DFT results

HSE06 hybrid DFT run on Ag2GeS2Te in Imm2, No. 44 finished: calculated smallest direct gap = 0.995 eV
GGA-PBEsol run on Ba2Pd6SnSb in C2/m, neutral Pd vacancy (site 1 of 2), 30-atom cell, from the pure elements finished: E_form = 0.80 eV
PET-OMAD-S (machine-learned potential) run on Cu4Si2SeS5 in Cm finished: enthalpy of formation = -0.46 eV atom⁻¹
GW (G₀W₀@r2SCAN) run on Hf2S3Se in Pm, No. 6, 2D sheet, 2-layer stack finished: calculated band gap Eg = 2.13 eV
r2SCAN meta-GGA run on SrYGa in P4/nmm, No. 129, neutral Y vacancy, 24-atom supercell finished: density of states within about 0.4 eV of the Fermi energy = 0.829 states/eV per atom
r2SCAN+SOC run on BaZn2Sb2 in I4/mmm, No. 139, Te-for-Sb substitution, 1/10 substitution finished: density of states within about 0.4 eV of the Fermi energy = 0.145 states/eV per atom
GGA-PBEsol run on GaAl3As4 in R3m, neutral Al vacancy (site 3 of 3), under -2% of biaxial strain in the (0001) plane ({111} on the underlying cubic axes), 32-atom cell, from the pure elements finished: E_form = 3.57 eV
PBEsol+DMFT run on CoAg3Al4 in C222, No. 21 finished: largest long-lived d-shell local moment in the paramagnetic state = 0.260 μB, largest equal-time local magnetic moment of any d shell = 1.405 μB, effective mass enhancement = 1.329